Simulation summary

compound & space group & case & functional & calculated energy band gap [eV] \\
\hline
HfSn3S4Se4 & No. 8 & two-dimensional (2D) nanosheet, 2L & TM & 0.59 \\
Ag2NiAu & Cmmm & - & HISS & 0.00 \\